Within MACE-MPA-0+D3(BJ) (machine-learned potential), I1 O2 Sr1 Y1 (I4mm) is found to have a C11 of 109.5 GPa, a C12 of 21.30 GPa, a C13 of 23.26 GPa, a C33 of 50.23 GPa and a C44 of -1.81 GPa.
C3 Cr2 Ti2 (R-3m) was studied in PBEsol (remark: doubtful: the cell is unstable against strain in DFT), where its C11 equals 409.4 GPa, its C12 equals 161.5 GPa, its C13 equals 131.6 GPa, its C33 equals 350.2 GPa and its C44 equals -27.41 GPa.
Ba2 Fe1 O6 Sr1 (I4/m) was studied in PBEsol (remark: doubtful: the cell is unstable against strain in DFT), where its C11 equals 156.2 GPa, its C12 equals 107.3 GPa, its C13 equals 69.55 GPa, its C33 equals 205.0 GPa and its C44 equals -19.54 GPa.
Bi2 O6 Pb1 Sn1 (R3) was studied in r2SCAN (remark: doubtful: the cell is unstable against strain in DFT), where its C11 equals 131.8 GPa, its C12 equals 136.5 GPa, its C13 equals 49.87 GPa, its C33 equals 65.72 GPa and its C44 equals 16.39 GPa.
Ba1 Fe1 P1 (P4/nmm) was studied in PET-OMat-S (machine-learned potential), where its C11 equals 111.5 GPa, its C12 equals 11.61 GPa, its C13 equals 0.81 GPa, its C33 equals 1.31 GPa and its C44 equals 0.20 GPa.
Within SevenNet-l3i5 (machine-learned potential), Al2 Hg1 O6 Sn1 (R-3) is found to have a C11 of 263.7 GPa, a C12 of 86.79 GPa, a C13 of 48.06 GPa, a C33 of 179.6 GPa, a C44 of -6.98 GPa and a maximum phonon frequency at Γ (simulation cell) of 596.1 cm^-1.
Within PBEsol, C1 Ca1 Ru1 (P4/nmm) (remark: doubtful) is found to have a C11 of 168.8 GPa, a C12 of 61.73 GPa and a Poisson's ratio (Voigt–Reuss–Hill average) of 0.223.
Co3 Mn4 Ni1 (P4/mmm) was studied in MEAM (force field), where its C11 equals 148.2 GPa, its C12 equals 197.4 GPa, its C13 equals 164.7 GPa, its C33 equals 194.9 GPa and its C44 equals 91.17 GPa.
Ni3 Ti1 Zn2 (P-3m1) was studied in PET-OMat-S (machine-learned potential), where its C11 equals 249.3 GPa, its C12 equals 123.2 GPa, its C13 equals 89.42 GPa, its C33 equals 286.3 GPa and its C44 equals 28.85 GPa.
Within PBEsol, Cu2 Pd1 Sc2 (P4/mbm) (remark: doubtful: the cell is unstable against strain in DFT) is found to have a C11 of -209.1 GPa, a C12 of 468.2 GPa, a C13 of 95.76 GPa, a C33 of 115.9 GPa and a C44 of 37.94 GPa.
Within SevenNet-l3i5 (machine-learned potential), Al1 Co1 Cu6 (R-3m) is found to have a C11 of 229.9 GPa, a C12 of 115.6 GPa, a C13 of 82.29 GPa, a C33 of 251.0 GPa and a C44 of 25.43 GPa.
Within SevenNet-l3i5 (machine-learned potential), Mn2 Zn1 Zr3 (P4/mmm) is found to have a C11 of 177.2 GPa, a C12 of 103.2 GPa, a C13 of 102.4 GPa, a C33 of 146.3 GPa and a C44 of -3.78 GPa.
Ga1 K1 Te2 (I-42d) was studied in LDA (remark: doubtful: the cell is unstable against strain in DFT), where its C11 equals 52.83 GPa, its C12 equals 22.04 GPa, its C13 equals 16.10 GPa, its C33 equals 18.57 GPa and its C44 equals 8.92 GPa.
Within SevenNet-0 (machine-learned potential), Cs1 Cu1 Na2 S2 (I4/mmm) (remark: doubtful: the cell is unstable against strain in DFT) is found to have a C11 of 41.94 GPa, a C12 of 14.61 GPa, a C13 of 21.71 GPa, a C33 of 34.80 GPa and a C44 of -3.12 GPa.
Within PBEsol, Mg4RhPd2Au (R-3m) (remark: doubtful: the cell is unstable against strain in DFT) is found to have a C11 of 173.8 GPa, a C12 of 90.76 GPa, a C13 of 59.32 GPa, a C33 of 200.9 GPa and a C44 of 12.43 GPa.
Within SevenNet-0 (machine-learned potential), Hf7 Ta1 (Im-3m) (remark: doubtful: the cell is unstable against strain in DFT) is found to have a C11 of 94.28 GPa, a C12 of 99.16 GPa and a C44 of -3.81 GPa.
Within MEAM (force field), Fe1 Mn3 Ni2 (P4/mmm) is found to have a C11 of 117.8 GPa, a C12 of 194.8 GPa, a C13 of 140.8 GPa, a C33 of 193.4 GPa and a C44 of 94.71 GPa.
Co3 Ni3 W2 (R32) was studied in EAM (force field), where its C11 equals 232.4 GPa, its C12 equals 182.0 GPa, its C13 equals 133.2 GPa, its C33 equals 252.7 GPa and its C44 equals 41.28 GPa.
PbCdZn2Se4 (I-4) was studied in MACE-MPA-0+D3(BJ) (machine-learned potential), where its C11 equals 54.51 GPa, its C12 equals 36.62 GPa, its C13 equals 35.82 GPa, its C33 equals 37.33 GPa and its C44 equals 5.05 GPa.
Within SevenNet-l3i5 (machine-learned potential), Hf3 Mn2 Pd1 (P4/mmm) is found to have a C11 of 229.2 GPa, a C12 of 130.7 GPa, a C13 of 148.8 GPa, a C33 of 238.4 GPa and a C44 of -6.41 GPa.
Ti3Pd4 (I4/mmm) was studied in PBEsol (remark: doubtful: the cell is unstable against strain in DFT), where its C11 equals 172.0 GPa, its C12 equals 187.7 GPa, its C13 equals 142.5 GPa, its C33 equals 235.7 GPa and its C44 equals 81.57 GPa.
Within EAM (force field), Ag1 Al6 Cu2 Ni1 (P3m1) is found to have a C11 of 81.93 GPa, a C12 of 95.38 GPa, a C13 of 63.12 GPa, a C33 of 118.3 GPa and a C44 of 8.47 GPa.
Within PBEsol, Mg3V2O8 (R-3m) (remark: doubtful: the cell is unstable against strain in DFT) is found to have a C11 of 187.6 GPa, a C12 of 91.77 GPa, a C13 of 85.09 GPa, a C33 of 329.3 GPa and a C44 of -60.89 GPa.
Ru1 Sn3 Sr1 (I4mm) was studied in PBEsol (remark: doubtful: the cell is unstable against strain in DFT), where its C11 equals 54.28 GPa, its C12 equals 95.67 GPa, its C13 equals 60.99 GPa, its C33 equals 104.2 GPa and its C44 equals 18.29 GPa.
Within PET-OMat-S (machine-learned potential), Ga1 Ni1 Zr4 (P4/mcc) is found to have a C11 of 141.3 GPa, a C12 of 83.34 GPa, a C13 of 78.94 GPa, a C33 of 134.7 GPa and a C44 of 37.55 GPa.
Al1 Ta6 Ti8 (R-3) was studied in EAM (force field), where its C11 equals 171.6 GPa, its C12 equals 92.77 GPa, its C13 equals 77.70 GPa, its C33 equals 180.1 GPa and its C44 equals 2.85 GPa.
Within PET-OMat-S (machine-learned potential), Ag6 Au7 (R-3m) is found to have a C11 of 130.0 GPa, a C12 of 98.22 GPa, a C13 of 76.68 GPa, a C33 of 153.2 GPa and a C44 of -3.69 GPa.
Within PBEsol, CaCu2As2 (P-3m1) (remark: doubtful: the cell is unstable against strain in DFT) is found to have a C11 of 80.49 GPa, a C12 of 35.75 GPa, a C13 of 99.50 GPa, a C33 of 40.08 GPa and a C44 of 15.43 GPa.
Within PBEsol, SrAu5Ga (I-4m2) (remark: doubtful: the cell is unstable against strain in DFT) is found to have a C11 of 64.39 GPa, a C12 of 168.2 GPa, a C13 of 82.08 GPa, a C33 of 194.2 GPa and a C44 of 12.71 GPa.